{"formula": "(0 1 0)-oriented AcIr surface", "sg": "Cmcm", "xc": "PBE", "E_vac − E_F [eV]": 2.4}
{"formula": "V7W3Si6", "sg": "P-62m", "xc": "r2SCAN", "volume [Å³/atom]": 13}
{"formula": "Rb2RaO2", "sg": "P-3m1", "xc": "r2SCAN+rVV10", "net spin moment [μ_B/atom]": 0.0}
{"formula": "PrFe2P2", "sg": "I4/mmm", "xc": "r2SCAN", "volumetric mass density [g/cc]": 6.34, "energy relative to the most stable decomposition products [meV/atom]": 28, "DOS(E_F) [per eV per atom]": 0.37}
{"formula": "LiCaFe4P4", "sg": "Cmmm", "xc": "r2SCAN", "maximum local moment m_max [Bohr magnetons]": 1.46, "saturation magnetization [T]": 0.00, "spin polarization ratio at the Fermi energy (absolute value) [%]": 0.0, "energetic preference for ferromagnetism over the lowest-lying alternative ordering [meV per magnetic atom]": -44}
{"formula": "Na2Zn(SeO4)2·2H2O", "sg": "P-1", "xc": "r2SCAN (on a learned potential's structures, which DFT didn't relax again where its forces were small, with any size correction from that potential's own relaxations)", "sodium vacancy migration energy [eV]": 1.12}
{"formula": "CsBaBr3", "sg": "R3c", "xc": "r2SCAN+rVV10", "volume [Å³/atom]": 45}
{"formula": "Mg-doped (10^16 cm⁻³) cubic GaN alloyed with 30% cubic AlN and grown at 1000 °C with an anion share of 1", "xc": "VASP (PBEsol with hybrid band edges)", "acceptor level above the valence band maximum [eV]": 0.222}
{"formula": "GaP-based alloy (GaAs fraction: 41%, dopant: Be, doping level: 10^19.12/cm³, growth temp.: 920 °C, anion share: 0.55)", "xc": "HSE (33% exact exchange) defect energies in mass action", "log₁₀ of the free-hole density n_h in cm⁻³": 19.12}
{"formula": "DyGa2", "sg": "P6/mmm", "case": "H at an interstitial site (H_{i})", "xc": "r2SCAN", "remark": "4f moments left out", "H binding energy (one added atom) [eV]": 0.11, "ΔV_rel(H_i) [Å^3]": 0.0, "change in total magnetization of the cell upon insertion of one H atom [Bohr magnetons]": 0.00}
{"formula": "LaRhGe", "sg": "Pnma", "xc": "r2SCAN", "formation enthalpy [eV atom⁻¹]": -1.0}
{"formula": "Sn in Al20Ga28N48 at −1% strain", "xc": "VASP (PBEsol, Makov-Payne)", "ε(+/−) depth [eV]": -0.341, "correlation energy U of the defect center [eV]": 0.763, "vertical ionization energy of the defect [eV]": 0.976}
{"formula": "LaLu7Ir8", "sg": "P4/mmm", "xc": "r2SCAN", "net spin moment [μ_B/atom]": 0.0}
{"formula": "(0001)-oriented Ca2Pd3Ge surface", "sg": "R-3m", "xc": "r2SCAN+rVV10", "surface formation energy [J/m^2]": 1.2}
{"formula": "EuCu2Te2", "sg": "P-3m1", "xc": "r2SCAN+rVV10", "remark": "the magnetic order is undecided", "net spin moment [μ_B/atom]": 1.4}
{"formula": "Tc2Al2GeSi", "sg": "Pc", "xc": "r2SCAN", "formation enthalpy [eV atom⁻¹]": -0.5}
{"formula": "GdY2Pd3", "sg": "P4/mmm", "xc": "r2SCAN", "volume [Å³/atom]": 22}
{"formula": "silicon grown at 550 °C under a hydrogen partial pressure of 10^0 bar with indium and tin concentrations of 10^16.1 and 10^20 cm⁻³ respectively", "xc": "VASP (PBEsol with hybrid band edges)", "remark": "in holes, at the solubility limit", "log₁₀ of the upper limit on doping in cm⁻³": 13.38}
{"formula": "AlB2-type ZrB2", "sg": "P6/mmm", "case": "(10-12) surface", "xc": "PBE", "surface formation energy [J/m^2]": 3.4}
{"formula": "CH3/Si2/Br under 2% tensile strain at an electron density of 2×10¹³ cm⁻²", "xc": "Our DFT code (LDA, rigid bands)", "Stark shift ΔE_g [meV]": -38, "V_g [V]": 2.96, "capacitance-equivalent oxide thickness [nm]": 1.63}
{"formula": "potassium dichromate", "sg": "C2/c", "xc": "r2SCAN+U", "net spin moment [μ_B/atom]": 0.0}
{"formula": "sodium tetrachloromercurate", "sg": "Pbam", "xc": "r2SCAN+rVV10", "net spin moment [μ_B/atom]": 0.0}
{"formula": "TlPb2Cl7", "sg": "C2/m", "xc": "r2SCAN with spin-orbit coupling", "r2SCAN spin splitting at the valence band maximum [meV]": 0.000, "r2SCAN Rashba coefficient α_R at the valence band maximum [eV Å]": 0.00, "r2SCAN spin splitting at the conduction band minimum [meV]": 0.000, "r2SCAN Rashba coefficient α_R at the CBM [eV Å]": 0.00, "valley splitting energy at the top of the valence band with the r2SCAN meta-GGA [meV]": 0.000}
{"formula": "3C-BN (20 µm thick, doping 4e15 cm⁻³)", "xc": "VASP (mBJ)", "remark": "an upper limit", "tunneling current density at breakdown (log10) [A/cm²]": -20}